compound & space group & case & functional & result \\
\hline
CaSnSb₂S₆ & C2/c & - & DFT-r2SCAN & cell volume per atom 27.4 A^3/atom \\
Ag₃InGeO₅ & Cm & - & DFT-r2SCAN & cell volume per atom 13.4 A^3/atom \\
AuInHfF6 & P-1 & - & DFT-r2SCAN & ρ 7.75 g/cm3; ΔE vs. competing phases 43 meV/atom; cohesive energy 5.02 eV per atom; electronic DOS g(EF) 0.05 per eV per atom \\
Mo4Fe4GeSi3 & Pmn21 & (110) surface, no spin & DFT-PBEsol & surface energy σ 2.69 J/m2 \\